Relaxed structures from a DFT study of these cases:
- a 2-atom Ta cluster on bare CoSi2(111), ending in a Si-Co-Si trilayer
- a single Ta adatom on bare CoSi2(111), ending in a Si-Co-Si trilayer
- a 3-atom Ta cluster on bare CoSi2(111), ending in a Si-Co-Si trilayer
- a 4-atom Ta cluster on bare CoSi2(111), ending in a Si-Co-Si trilayer
- a 5-atom Ta cluster on bare CoSi2(111), ending in a Si-Co-Si trilayer
- a 6-atom Ta cluster on bare CoSi2(111), ending in a Si-Co-Si trilayer

They can include metastable forms and reference structures, such as a clean host or a free molecule. Learned potentials proposed many of the starting structures, and made any amorphous part.

A slab (Co27Si54Ta), relaxed in r2SCAN+rVV10 with the first 27 atoms held:
82
Lattice="11.2586 0 0 -5.6293 9.7502 0 0 0 26.1" pbc="T T F"
Si 0 0 2
Si 3.753 0 2
Si 7.506 0 2
Si -1.876 3.25 2
Si 1.876 3.25 2
Si 5.629 3.25 2
Si -3.753 6.5 2
Si 0 6.5 2
Si 3.753 6.5 2
Co 0 2.167 2.766
Co 3.753 2.167 2.766
Co 7.506 2.167 2.766
Co -1.876 5.417 2.766
Co 1.876 5.417 2.766
Co 5.629 5.417 2.766
Co -3.753 8.667 2.766
Co 0 8.667 2.766
Co 3.753 8.667 2.766
Si 1.876 1.083 3.532
Si 5.629 1.083 3.532
Si 9.382 1.083 3.532
Si 0 4.333 3.532
Si 3.753 4.333 3.532
Si 7.506 4.333 3.532
Si -1.876 7.584 3.532
Si 1.876 7.584 3.532
Si 5.629 7.584 3.532
Si -0.002 2.165 5.035
Si 3.753 2.159 5.022
Si 7.509 2.165 5.035
Si -1.876 5.404 5.036
Si 1.871 5.42 5.022
Si 5.636 5.42 5.022
Si -3.762 8.672 5.036
Si 0.011 8.673 5.036
Si 3.753 8.669 5.035
Co 9.383 1.083 5.842
Co 3.753 4.333 5.847
Co -1.876 7.583 5.813
Co 1.88 1.09 5.859
Co 5.627 1.09 5.859
Co 0.008 4.332 5.859
Co 7.499 4.332 5.859
Co 1.882 7.577 5.859
Co 5.626 7.577 5.859
Si -3.746 6.503 6.634
Si -0.005 6.503 6.634
Si -1.876 9.743 6.634
Si 0.001 -0.001 6.661
Si 7.506 -0.001 6.662
Si -1.876 3.25 6.662
Si 1.863 3.241 6.681
Si 5.644 3.242 6.681
Si 3.754 6.516 6.681
Si 3.753 4.333 8.021
Si 9.383 1.083 8.134
Si -1.875 7.582 8.099
Si 1.873 1.12 8.155
Si 5.635 1.12 8.156
Si 0.031 4.31 8.156
Si 7.477 4.31 8.156
Si 1.913 7.568 8.156
Si 5.596 7.568 8.155
Co -3.732 6.511 8.916
Co -0.018 6.51 8.916
Co -1.875 9.727 8.916
Co -1.875 3.259 8.952
Co -5.619 9.744 8.952
Co 1.869 9.744 8.952
Co 1.923 3.275 9.053
Co 5.584 3.276 9.054
Co 3.754 6.447 9.053
Si -0.002 2.164 9.599
Si 7.509 2.164 9.599
Si -1.875 5.426 9.553
Si -3.743 8.661 9.553
Si -0.008 8.661 9.553
Si 3.754 8.67 9.599
Si 3.753 1.933 9.816
Si 1.677 5.532 9.817
Si 5.832 5.534 9.816
Ta 3.755 4.332 10.499

A slab (Co27Si54Ta), relaxed in RPBE with the first 27 atoms held:
82
Lattice="11.2586 0 0 -5.6293 9.7502 0 0 0 26.1" pbc="T T F"
Si 0 0 2
Si 3.753 0 2
Si 7.506 0 2
Si -1.876 3.25 2
Si 1.876 3.25 2
Si 5.629 3.25 2
Si -3.753 6.5 2
Si 0 6.5 2
Si 3.753 6.5 2
Co 0 2.167 2.766
Co 3.753 2.167 2.766
Co 7.506 2.167 2.766
Co -1.876 5.417 2.766
Co 1.876 5.417 2.766
Co 5.629 5.417 2.766
Co -3.753 8.667 2.766
Co 0 8.667 2.766
Co 3.753 8.667 2.766
Si 1.876 1.083 3.532
Si 5.629 1.083 3.532
Si 9.382 1.083 3.532
Si 0 4.333 3.532
Si 3.753 4.333 3.532
Si 7.506 4.333 3.532
Si -1.876 7.584 3.532
Si 1.876 7.584 3.532
Si 5.629 7.584 3.532
Si -0.003 2.165 5.061
Si 3.753 2.158 5.058
Si 7.508 2.165 5.061
Si -1.876 5.406 5.064
Si 1.869 5.421 5.057
Si 5.636 5.421 5.057
Si -3.762 8.672 5.064
Si 0.009 8.672 5.064
Si 3.753 8.67 5.061
Co 1.876 1.089 5.933
Co 5.629 1.089 5.933
Co 9.382 1.083 5.918
Co 0.005 4.33 5.933
Co 3.753 4.333 5.933
Co 7.5 4.33 5.933
Co -1.877 7.583 5.879
Co 1.881 7.58 5.933
Co 5.624 7.58 5.933
Si 1.862 3.242 6.795
Si 5.643 3.242 6.795
Si -1.877 3.253 6.785
Si -3.746 6.504 6.753
Si -0.007 6.504 6.753
Si 3.753 6.517 6.795
Si -5.627 9.749 6.785
Si -1.877 9.742 6.753
Si 1.874 9.749 6.785
Si 3.753 4.333 8.167
Si -1.877 7.583 8.206
Si 1.873 1.122 8.276
Si 5.633 1.122 8.276
Si 9.382 1.083 8.251
Si 0.032 4.311 8.276
Si 7.474 4.311 8.276
Si 1.911 7.567 8.276
Si 5.594 7.567 8.276
Co -1.877 3.26 9.125
Co -3.733 6.512 9.081
Co -0.02 6.511 9.081
Co -5.62 9.745 9.125
Co -1.876 9.727 9.081
Co 1.867 9.745 9.125
Co 1.919 3.275 9.226
Co 5.586 3.275 9.226
Co 3.753 6.45 9.226
Si -0.007 2.163 9.807
Si 7.513 2.163 9.806
Si -1.877 5.428 9.764
Si -3.744 8.662 9.764
Si -0.009 8.661 9.764
Si 3.753 8.675 9.807
Si 3.753 1.926 10.028
Si 1.668 5.537 10.028
Si 5.838 5.537 10.028
Ta 3.753 4.333 10.711

A slab (Co27Si54Ta2, net moment 1.4 μB), relaxed in r2SCAN+rVV10 with the first 27 atoms held:
83
Lattice="11.2586 0 0 -5.6293 9.7502 0 0 0 26.1" pbc="T T F"
Si 0 0 2
Si 3.753 0 2
Si 7.506 0 2
Si -1.876 3.25 2
Si 1.876 3.25 2
Si 5.629 3.25 2
Si -3.753 6.5 2
Si 0 6.5 2
Si 3.753 6.5 2
Co 0 2.167 2.766
Co 3.753 2.167 2.766
Co 7.506 2.167 2.766
Co -1.876 5.417 2.766
Co 1.876 5.417 2.766
Co 5.629 5.417 2.766
Co -3.753 8.667 2.766
Co 0 8.667 2.766
Co 3.753 8.667 2.766
Si 1.876 1.083 3.532
Si 5.629 1.083 3.532
Si 9.382 1.083 3.532
Si 0 4.333 3.532
Si 3.753 4.333 3.532
Si 7.506 4.333 3.532
Si -1.876 7.584 3.532
Si 1.876 7.584 3.532
Si 5.629 7.584 3.532
Si -0.017 2.176 5.031
Si 3.761 2.159 5.033
Si 7.505 2.167 5.032
Si -1.877 5.417 5.032
Si 1.863 5.42 5.035
Si 5.636 5.413 5.036
Si -3.743 8.663 5.032
Si -0.02 8.678 5.013
Si 3.743 8.677 5.035
Co 1.866 1.089 5.822
Co 3.75 4.329 5.843
Co 7.503 4.335 5.845
Co 1.845 7.601 5.846
Co 5.631 7.588 5.842
Co 5.636 1.069 5.861
Co 9.374 1.081 5.87
Co -0.002 4.342 5.87
Co -1.861 7.585 5.862
Si 0.001 0.005 6.633
Si 3.735 0.01 6.628
Si 1.872 3.246 6.633
Si 5.632 3.241 6.635
Si -3.744 6.502 6.635
Si 3.755 6.499 6.569
Si 7.509 0.013 6.689
Si 9.38 3.251 6.667
Si -0.01 6.49 6.69
Si 1.839 1.105 8.1
Si 5.666 1.067 8.147
Si 7.519 4.325 8.128
Si 3.749 4.352 8.132
Si -1.844 7.559 8.148
Si 1.874 7.584 8.052
Si 5.611 7.577 8.132
Si 9.351 1.08 8.162
Si -0.013 4.362 8.162
Co -0.001 0.003 8.934
Co 3.697 0.033 8.907
Co 5.62 3.236 8.925
Co 1.872 3.251 8.934
Co -3.747 6.515 8.924
Co 3.729 6.514 8.94
Co 9.38 3.251 8.966
Co 0.056 6.51 9.075
Co 1.896 9.697 9.075
Si 3.75 2.17 9.522
Si -3.756 8.668 9.52
Si -0.006 2.17 9.563
Si 7.499 2.169 9.595
Si -1.883 5.421 9.594
Si 5.714 5.367 9.591
Si -0.224 8.795 9.723
Si 1.886 5.214 9.898
Si 3.932 8.765 9.895
Ta 1.765 7.649 10.625
Ta 3.927 6.411 11.183

A slab (Co27Si54Ta2, net moment 0.5 μB), relaxed in RPBE with the first 27 atoms held:
83
Lattice="11.2586 0 0 -5.6293 9.7502 0 0 0 26.1" pbc="T T F"
Si 0 0 2
Si 3.753 0 2
Si 7.506 0 2
Si -1.876 3.25 2
Si 1.876 3.25 2
Si 5.629 3.25 2
Si -3.753 6.5 2
Si 0 6.5 2
Si 3.753 6.5 2
Co 0 2.167 2.766
Co 3.753 2.167 2.766
Co 7.506 2.167 2.766
Co -1.876 5.417 2.766
Co 1.876 5.417 2.766
Co 5.629 5.417 2.766
Co -3.753 8.667 2.766
Co 0 8.667 2.766
Co 3.753 8.667 2.766
Si 1.876 1.083 3.532
Si 5.629 1.083 3.532
Si 9.382 1.083 3.532
Si 0 4.333 3.532
Si 3.753 4.333 3.532
Si 7.506 4.333 3.532
Si -1.876 7.584 3.532
Si 1.876 7.584 3.532
Si 5.629 7.584 3.532
Si -0.02 8.678 5.045
Si -0.017 2.177 5.058
Si 3.762 2.16 5.063
Si 7.504 2.169 5.06
Si -1.879 5.417 5.06
Si 1.869 5.42 5.069
Si 5.632 5.415 5.058
Si -3.743 8.663 5.063
Si 3.746 8.672 5.069
Co 1.862 1.092 5.893
Co 5.641 1.067 5.943
Co 9.372 1.084 5.94
Co -0.005 4.342 5.942
Co 3.754 4.33 5.915
Co 7.5 4.337 5.916
Co -1.858 7.582 5.941
Co 1.844 7.602 5.925
Co 5.632 7.585 5.915
Si 3.732 0.012 6.748
Si 3.753 6.5 6.721
Si 7.515 0.007 6.812
Si 11.257 0.001 6.756
Si 5.63 3.243 6.762
Si 1.875 3.251 6.757
Si 9.377 3.253 6.784
Si -3.746 6.504 6.762
Si -0.002 6.489 6.811
Si 1.837 1.106 8.216
Si 7.514 4.329 8.239
Si 3.752 4.354 8.247
Si 1.895 7.573 8.192
Si 5.609 7.575 8.247
Si 5.675 1.062 8.276
Si 9.358 1.078 8.277
Si -0.007 4.358 8.279
Si -1.837 7.556 8.274
Co 3.693 0.033 9.073
Co 11.253 0.003 9.104
Co 5.626 3.236 9.1
Co 1.875 3.254 9.106
Co 9.378 3.252 9.133
Co -3.743 6.511 9.099
Co 3.732 6.511 9.145
Co 0.077 6.5 9.258
Co 1.92 9.683 9.26
Si 3.753 2.172 9.741
Si -3.761 8.664 9.741
Si -0.002 2.169 9.777
Si 7.5 2.165 9.801
Si -1.879 5.423 9.799
Si 5.708 5.374 9.811
Si -0.214 8.79 9.897
Si 1.889 5.194 10.154
Si 3.966 8.75 10.161
Ta 1.772 7.646 10.869
Ta 3.908 6.378 11.468

A slab (Co27Si54Ta3), relaxed in r2SCAN+rVV10 with the first 27 atoms held:
84
Lattice="11.2586 0 0 -5.6293 9.7502 0 0 0 26.1" pbc="T T F"
Si 0 0 2
Si 3.753 0 2
Si 7.506 0 2
Si -1.876 3.25 2
Si 1.876 3.25 2
Si 5.629 3.25 2
Si -3.753 6.5 2
Si 0 6.5 2
Si 3.753 6.5 2
Co 0 2.167 2.766
Co 3.753 2.167 2.766
Co 7.506 2.167 2.766
Co -1.876 5.417 2.766
Co 1.876 5.417 2.766
Co 5.629 5.417 2.766
Co -3.753 8.667 2.766
Co 0 8.667 2.766
Co 3.753 8.667 2.766
Si 1.876 1.083 3.532
Si 5.629 1.083 3.532
Si 9.382 1.083 3.532
Si 0 4.333 3.532
Si 3.753 4.333 3.532
Si 7.506 4.333 3.532
Si -1.876 7.584 3.532
Si 1.876 7.584 3.532
Si 5.629 7.584 3.532
Si -0.004 2.146 5.025
Si 3.759 2.147 5.026
Si 7.507 2.166 5.023
Si -1.894 5.421 5.025
Si 1.877 5.416 5.024
Si 5.649 5.421 5.025
Si -3.752 8.666 5.022
Si -0.013 8.68 5.025
Si 3.768 8.68 5.025
Co -0.012 4.324 5.838
Co 3.767 4.325 5.839
Co 1.878 7.598 5.838
Co 1.877 1.059 5.851
Co 5.625 1.08 5.872
Co 9.388 1.08 5.872
Co 7.507 4.338 5.872
Co -1.895 7.594 5.851
Co 5.65 7.594 5.851
Si 1.877 3.218 6.598
Si -0.025 6.514 6.597
Si 3.78 6.515 6.598
Si 0 0 6.69
Si 3.755 0 6.689
Si 7.507 0.046 6.663
Si 5.671 3.226 6.663
Si 9.343 3.226 6.663
Si -3.752 6.498 6.689
Si -0.133 4.255 8.046
Si 3.888 4.255 8.046
Si 1.878 7.737 8.046
Si 1.878 1.084 8.145
Si -1.874 7.582 8.145
Si 5.629 7.582 8.145
Si 5.643 1.09 8.171
Si 9.37 1.09 8.171
Si 7.507 4.318 8.171
Si 1.878 5.416 8.808
Co 1.878 3.237 8.928
Co -0.009 6.505 8.927
Co 3.764 6.505 8.929
Co -0.001 0 9.002
Co 3.756 0.001 9.001
Co -1.874 3.25 9.028
Co 5.629 3.25 9.03
Co 7.507 6.497 9.001
Co 1.878 9.748 9.028
Si 7.507 2.166 9.596
Si -3.752 8.666 9.577
Si -0.009 2.124 9.724
Si 3.763 2.124 9.725
Si -1.916 5.429 9.724
Si 5.671 5.429 9.725
Si -0.03 8.695 9.724
Si 3.785 8.695 9.725
Ta 0.425 4.579 10.65
Ta 3.328 4.579 10.65
Ta 1.877 7.093 10.65

A slab (Co27Si54Ta3, net moment 0.7 μB), relaxed in r2SCAN+rVV10 with the first 27 atoms held:
84
Lattice="11.2586 0 0 -5.6293 9.7502 0 0 0 26.1" pbc="T T F"
Si 0 0 2
Si 3.753 0 2
Si 7.506 0 2
Si -1.876 3.25 2
Si 1.876 3.25 2
Si 5.629 3.25 2
Si -3.753 6.5 2
Si 0 6.5 2
Si 3.753 6.5 2
Co 0 2.167 2.766
Co 3.753 2.167 2.766
Co 7.506 2.167 2.766
Co -1.876 5.417 2.766
Co 1.876 5.417 2.766
Co 5.629 5.417 2.766
Co -3.753 8.667 2.766
Co 0 8.667 2.766
Co 3.753 8.667 2.766
Si 1.876 1.083 3.532
Si 5.629 1.083 3.532
Si 9.382 1.083 3.532
Si 0 4.333 3.532
Si 3.753 4.333 3.532
Si 7.506 4.333 3.532
Si -1.876 7.584 3.532
Si 1.876 7.584 3.532
Si 5.629 7.584 3.532
Si 0 2.15 5.024
Si 3.755 2.168 5.027
Si 7.503 2.168 5.027
Si -1.88 5.415 5.021
Si 1.88 5.415 5.021
Si 5.629 5.415 5.027
Si -3.768 8.675 5.024
Si 0 8.671 5.021
Si 3.767 8.675 5.024
Co 5.629 1.067 5.849
Co 3.739 4.341 5.849
Co 7.519 4.342 5.849
Co 1.877 1.084 5.863
Co 9.381 1.084 5.863
Co 0 4.323 5.862
Co -1.886 7.589 5.862
Co 1.885 7.589 5.862
Co 5.629 7.583 5.863
Si 5.629 3.25 6.607
Si 0 6.5 6.636
Si 0 0 6.666
Si 3.746 0.027 6.679
Si 7.512 0.027 6.679
Si 1.896 3.231 6.679
Si 9.362 3.231 6.679
Si 3.779 6.493 6.679
Si 7.479 6.493 6.679
Si 0 4.283 8.047
Si -1.921 7.609 8.047
Si 1.92 7.609 8.047
Si 5.629 1.08 8.104
Si 3.75 4.335 8.104
Si 7.509 4.335 8.104
Si 1.881 1.086 8.163
Si 9.377 1.086 8.163
Si 5.629 7.578 8.163
Co 5.629 3.25 8.894
Co 0 0 8.952
Co -0.001 6.501 9.006
Co 3.733 0.003 9.052
Co 7.525 0.003 9.052
Co 1.869 3.232 9.052
Co 9.389 3.232 9.052
Co 3.765 6.515 9.052
Co 7.493 6.516 9.052
Si 3.785 2.186 9.514
Si 7.473 2.186 9.514
Si 5.629 5.379 9.514
Si 0 2.069 9.738
Si -3.839 8.716 9.739
Si 3.838 8.716 9.738
Si -2.396 5.117 10.024
Si 2.396 5.117 10.025
Si 0 9.266 10.024
Ta 0 4.593 10.509
Ta -1.653 7.454 10.509
Ta 1.652 7.454 10.509

A slab (Co27Si54Ta3), relaxed in RPBE with the first 27 atoms held:
84
Lattice="11.2586 0 0 -5.6293 9.7502 0 0 0 26.1" pbc="T T F"
Si 0 0 2
Si 3.753 0 2
Si 7.506 0 2
Si -1.876 3.25 2
Si 1.876 3.25 2
Si 5.629 3.25 2
Si -3.753 6.5 2
Si 0 6.5 2
Si 3.753 6.5 2
Co 0 2.167 2.766
Co 3.753 2.167 2.766
Co 7.506 2.167 2.766
Co -1.876 5.417 2.766
Co 1.876 5.417 2.766
Co 5.629 5.417 2.766
Co -3.753 8.667 2.766
Co 0 8.667 2.766
Co 3.753 8.667 2.766
Si 1.876 1.083 3.532
Si 5.629 1.083 3.532
Si 9.382 1.083 3.532
Si 0 4.333 3.532
Si 3.753 4.333 3.532
Si 7.506 4.333 3.532
Si -1.876 7.584 3.532
Si 1.876 7.584 3.532
Si 5.629 7.584 3.532
Si -3.753 8.667 5.041
Si -0.003 2.147 5.057
Si 3.755 2.147 5.057
Si 7.506 2.167 5.052
Si -1.894 5.424 5.057
Si 1.876 5.417 5.067
Si 5.647 5.424 5.057
Si -0.015 8.679 5.057
Si 3.768 8.678 5.057
Co 1.876 1.057 5.921
Co 5.624 1.081 5.946
Co 9.387 1.081 5.946
Co -0.017 4.323 5.917
Co 3.77 4.323 5.917
Co 7.506 4.339 5.946
Co -1.9 7.597 5.921
Co 1.876 7.603 5.917
Co 5.652 7.597 5.921
Si 1.876 3.219 6.711
Si -0.027 6.516 6.712
Si 3.78 6.516 6.711
Si 3.755 0.001 6.801
Si 7.506 0.049 6.771
Si 11.256 0.001 6.801
Si 5.671 3.226 6.771
Si 9.34 3.226 6.771
Si 7.506 6.498 6.801
Si -0.131 4.258 8.172
Si 3.884 4.258 8.172
Si 1.876 7.735 8.172
Si 1.876 1.08 8.254
Si 5.644 1.092 8.287
Si 9.368 1.092 8.287
Si 7.506 4.317 8.287
Si -1.879 7.585 8.255
Si 5.632 7.585 8.254
Si 1.876 5.417 8.961
Co 1.876 3.22 9.094
Co -0.026 6.515 9.094
Co 3.778 6.515 9.094
Co 3.756 0.002 9.163
Co 11.255 0.002 9.163
Co -1.875 3.251 9.199
Co 5.628 3.251 9.199
Co 7.506 6.496 9.163
Co 1.876 9.749 9.199
Si 7.506 2.167 9.795
Si -3.753 8.667 9.779
Si -0.013 2.118 9.923
Si 3.766 2.118 9.923
Si -1.925 5.43 9.923
Si 5.678 5.43 9.923
Si -0.036 8.703 9.923
Si 3.788 8.703 9.923
Ta 0.437 4.586 10.859
Ta 3.315 4.586 10.86
Ta 1.876 7.078 10.86

A slab (Co27Si54Ta4), relaxed in r2SCAN+rVV10 with the first 27 atoms held:
85
Lattice="11.2586 0 0 -5.6293 9.7502 0 0 0 26.1" pbc="T T F"
Si 0 0 2
Si 3.753 0 2
Si 7.506 0 2
Si -1.876 3.25 2
Si 1.876 3.25 2
Si 5.629 3.25 2
Si -3.753 6.5 2
Si 0 6.5 2
Si 3.753 6.5 2
Co 0 2.167 2.766
Co 3.753 2.167 2.766
Co 7.506 2.167 2.766
Co -1.876 5.417 2.766
Co 1.876 5.417 2.766
Co 5.629 5.417 2.766
Co -3.753 8.667 2.766
Co 0 8.667 2.766
Co 3.753 8.667 2.766
Si 1.876 1.083 3.532
Si 5.629 1.083 3.532
Si 9.382 1.083 3.532
Si 0 4.333 3.532
Si 3.753 4.333 3.532
Si 7.506 4.333 3.532
Si -1.876 7.584 3.532
Si 1.876 7.584 3.532
Si 5.629 7.584 3.532
Si 0.012 2.161 5.032
Si 3.738 2.163 5.034
Si 7.507 2.166 5.032
Si -1.874 5.43 5.031
Si 1.874 5.418 5.038
Si 5.625 5.431 5.034
Si -3.754 8.668 5.03
Si -0.01 8.658 5.031
Si 3.764 8.659 5.032
Co 5.613 1.077 5.838
Co 9.396 1.075 5.838
Co 0.005 4.337 5.84
Co 3.743 4.339 5.842
Co 7.503 4.351 5.838
Co 1.876 7.577 5.84
Co 1.874 1.081 5.873
Co -1.878 7.584 5.871
Co 5.63 7.586 5.873
Si -1.869 3.26 6.595
Si 1.872 3.25 6.637
Si 5.607 3.263 6.596
Si -0.004 6.502 6.637
Si 3.75 6.503 6.637
Si 1.872 9.738 6.595
Si -3.758 6.54 6.661
Si -5.603 9.735 6.658
Si -1.913 9.735 6.661
Si 5.518 1.017 8.05
Si 7.507 4.463 8.05
Si 9.492 1.02 8.05
Si -0.018 4.319 8.129
Si 3.774 4.321 8.131
Si 1.88 7.606 8.129
Si 1.877 1.056 8.17
Si -1.899 7.596 8.171
Si 5.654 7.596 8.17
Si 7.504 2.168 8.918
Co 1.877 3.254 8.934
Co 0.003 6.498 8.931
Co 3.75 6.497 8.934
Co 3.759 0.005 9.047
Co 7.504 0.001 8.967
Co 11.249 0.005 9.045
Co 5.629 3.25 8.968
Co 9.38 3.251 8.967
Co 7.504 6.492 9.047
Si 1.872 5.419 9.511
Si -3.756 8.668 9.61
Si 0.069 2.206 9.68
Si 3.676 2.204 9.685
Si -1.811 5.464 9.681
Si 5.559 5.465 9.685
Si -0.008 8.586 9.681
Si 3.754 8.588 9.681
Ta 5.956 1.275 10.711
Ta 9.051 1.275 10.712
Ta 7.503 3.954 10.711
Ta 7.501 2.169 12.643

A slab (Co27Si54Ta4), relaxed in r2SCAN+rVV10 with the first 27 atoms held:
85
Lattice="11.2586 0 0 -5.6293 9.7502 0 0 0 26.1" pbc="T T F"
Si 0 0 2
Si 3.753 0 2
Si 7.506 0 2
Si -1.876 3.25 2
Si 1.876 3.25 2
Si 5.629 3.25 2
Si -3.753 6.5 2
Si 0 6.5 2
Si 3.753 6.5 2
Co 0 2.167 2.766
Co 3.753 2.167 2.766
Co 7.506 2.167 2.766
Co -1.876 5.417 2.766
Co 1.876 5.417 2.766
Co 5.629 5.417 2.766
Co -3.753 8.667 2.766
Co 0 8.667 2.766
Co 3.753 8.667 2.766
Si 1.876 1.083 3.532
Si 5.629 1.083 3.532
Si 9.382 1.083 3.532
Si 0 4.333 3.532
Si 3.753 4.333 3.532
Si 7.506 4.333 3.532
Si -1.876 7.584 3.532
Si 1.876 7.584 3.532
Si 5.629 7.584 3.532
Si 0.024 2.174 5.028
Si 3.735 2.167 5.034
Si 7.506 2.168 5.039
Si -1.86 5.438 5.027
Si 1.894 5.433 5.011
Si 5.599 5.424 5.036
Si 3.739 8.645 5.033
Si -3.764 8.665 5.032
Si -0.012 8.657 5.032
Co 5.622 1.084 5.832
Co 9.404 1.076 5.833
Co 0.042 4.36 5.838
Co 7.506 4.36 5.831
Co 1.865 1.085 5.88
Co 3.72 4.334 5.87
Co -1.883 7.577 5.876
Co 1.86 7.564 5.866
Co 5.605 7.577 5.854
Si -1.853 3.271 6.535
Si 5.599 3.273 6.599
Si -3.781 6.552 6.637
Si -5.604 9.712 6.642
Si -1.916 9.734 6.632
Si 1.876 9.725 6.599
Si 1.887 3.228 6.693
Si -0.016 6.529 6.69
Si 3.733 6.496 6.681
Si 5.509 1.017 8.033
Si 9.496 1.001 8.041
Si 0.064 4.372 8.028
Si 7.493 4.477 8.037
Si 5.579 7.557 8.149
Si 1.876 1.076 8.16
Si 3.717 4.304 8.174
Si -1.886 7.592 8.155
Si 1.832 7.572 8.172
Si 7.53 2.183 8.81
Co -1.817 3.288 8.822
Co 5.621 3.259 8.945
Co 1.872 9.744 8.943
Co 3.699 6.475 8.992
Co 7.436 6.509 9.008
Co -1.886 9.748 8.996
Co 5.597 9.691 9.015
Co 1.842 3.229 9.106
Co -0.039 6.486 9.101
Si -3.76 8.669 9.533
Si 3.734 2.157 9.69
Si 5.556 5.434 9.685
Si 3.719 8.604 9.687
Si -0.023 8.661 9.688
Si 1.921 5.452 9.782
Si 0.255 1.857 9.949
Si -2.019 5.797 9.932
Ta -0.233 4.202 10.513
Ta 6.063 1.337 10.636
Ta 9.061 1.425 10.638
Ta 7.641 3.889 10.635

A slab (Co27Si54Ta4, net moment 2 μB), relaxed in r2SCAN+rVV10 with the first 27 atoms held:
85
Lattice="11.2586 0 0 -5.6293 9.7502 0 0 0 26.1" pbc="T T F"
Si 0 0 2
Si 3.753 0 2
Si 7.506 0 2
Si -1.876 3.25 2
Si 1.876 3.25 2
Si 5.629 3.25 2
Si -3.753 6.5 2
Si 0 6.5 2
Si 3.753 6.5 2
Co 0 2.167 2.766
Co 3.753 2.167 2.766
Co 7.506 2.167 2.766
Co -1.876 5.417 2.766
Co 1.876 5.417 2.766
Co 5.629 5.417 2.766
Co -3.753 8.667 2.766
Co 0 8.667 2.766
Co 3.753 8.667 2.766
Si 1.876 1.083 3.532
Si 5.629 1.083 3.532
Si 9.382 1.083 3.532
Si 0 4.333 3.532
Si 3.753 4.333 3.532
Si 7.506 4.333 3.532
Si -1.876 7.584 3.532
Si 1.876 7.584 3.532
Si 5.629 7.584 3.532
Si -0.008 2.141 5.022
Si 3.76 2.141 5.022
Si 7.506 2.165 5.025
Si -1.891 5.433 5.029
Si 1.876 5.412 5.032
Si 5.644 5.433 5.029
Si -3.753 8.649 5.004
Si -0.008 8.681 5.026
Si 3.761 8.681 5.026
Co 1.876 1.041 5.847
Co -0.016 4.314 5.841
Co 3.769 4.314 5.841
Co 7.506 4.347 5.849
Co 1.876 7.59 5.831
Co 5.624 1.087 5.883
Co 9.387 1.087 5.883
Co -1.894 7.608 5.864
Co 5.646 7.608 5.864
Si 1.876 3.22 6.591
Si 5.682 3.242 6.65
Si 9.329 3.242 6.65
Si -0.029 6.513 6.602
Si 3.782 6.513 6.602
Si 7.506 0.039 6.651
Si -3.753 6.505 6.678
Si -1.848 9.746 6.705
Si 5.601 9.746 6.705
Si 1.876 1.019 8.031
Si -0.13 4.269 8.046
Si 3.882 4.269 8.046
Si 1.876 7.714 8.041
Si 7.506 4.371 8.144
Si 5.63 1.081 8.17
Si 9.381 1.081 8.17
Si -1.87 7.622 8.167
Si 5.622 7.622 8.167
Si 1.876 5.377 8.792
Co 1.876 3.152 8.931
Co -0.011 6.504 8.934
Co 3.764 6.504 8.934
Co 7.506 0.001 9.008
Co 5.664 3.292 9.012
Co 9.347 3.292 9.012
Co -3.753 6.534 8.979
Co 0.01 0.03 9.115
Co 3.743 0.03 9.115
Si 7.506 2.162 9.546
Si -1.923 5.464 9.683
Si 5.676 5.464 9.683
Si 0.003 8.676 9.679
Si 3.75 8.676 9.679
Si -3.753 8.548 9.802
Si -0.348 2.133 9.94
Si 4.1 2.134 9.94
Ta 1.876 1.242 10.532
Ta 0.438 4.51 10.651
Ta 3.315 4.51 10.651
Ta 1.876 7.028 10.666

A slab (Co27Si54Ta4, net moment 3 μB), relaxed in r2SCAN+rVV10 with the first 27 atoms held:
85
Lattice="11.2586 0 0 -5.6293 9.7502 0 0 0 26.1" pbc="T T F"
Si 0 0 2
Si 3.753 0 2
Si 7.506 0 2
Si -1.876 3.25 2
Si 1.876 3.25 2
Si 5.629 3.25 2
Si -3.753 6.5 2
Si 0 6.5 2
Si 3.753 6.5 2
Co 0 2.167 2.766
Co 3.753 2.167 2.766
Co 7.506 2.167 2.766
Co -1.876 5.417 2.766
Co 1.876 5.417 2.766
Co 5.629 5.417 2.766
Co -3.753 8.667 2.766
Co 0 8.667 2.766
Co 3.753 8.667 2.766
Si 1.876 1.083 3.532
Si 5.629 1.083 3.532
Si 9.382 1.083 3.532
Si 0 4.333 3.532
Si 3.753 4.333 3.532
Si 7.506 4.333 3.532
Si -1.876 7.584 3.532
Si 1.876 7.584 3.532
Si 5.629 7.584 3.532
Si 0.017 2.164 5.026
Si 3.736 2.164 5.026
Si 7.506 2.167 5.025
Si -1.87 5.432 5.025
Si 1.876 5.417 5.028
Si 5.623 5.432 5.025
Si -3.753 8.667 5.025
Si -0.01 8.653 5.026
Si 3.763 8.653 5.026
Co 5.615 1.075 5.837
Co 9.396 1.075 5.837
Co 0.009 4.338 5.843
Co 3.744 4.339 5.843
Co 7.506 4.35 5.837
Co 1.876 7.573 5.843
Co 1.876 1.085 5.879
Co -1.875 7.583 5.879
Co 5.628 7.583 5.879
Si -1.856 3.262 6.602
Si 5.609 3.262 6.602
Si 1.876 9.726 6.602
Si 1.876 3.252 6.656
Si -3.753 6.541 6.674
Si 0.002 6.499 6.656
Si 3.751 6.499 6.656
Si -5.594 9.73 6.674
Si -1.912 9.73 6.674
Si 5.516 1.018 8.039
Si 9.496 1.018 8.039
Si 7.506 4.465 8.039
Si -0.016 4.324 8.133
Si 3.769 4.324 8.133
Si 1.876 7.602 8.133
Si 1.876 1.056 8.179
Si -1.9 7.597 8.179
Si 5.653 7.597 8.179
Si 7.506 2.167 8.884
Co -1.872 3.253 8.968
Co 1.876 3.252 8.951
Co 5.625 3.253 8.968
Co 0.002 6.499 8.951
Co 3.751 6.499 8.951
Co 1.876 9.745 8.968
Co 3.769 0.009 9.06
Co 11.242 0.009 9.06
Co 7.506 6.481 9.06
Si 1.876 5.417 9.509
Si -3.753 8.667 9.613
Si 0.079 2.209 9.721
Si 3.673 2.209 9.721
Si -1.8 5.464 9.721
Si 5.553 5.464 9.721
Si -0.003 8.577 9.721
Si 3.756 8.577 9.721
Ta 5.969 1.28 10.682
Ta 9.042 1.28 10.682
Ta 7.506 3.941 10.682
Ta 7.505 2.167 12.649
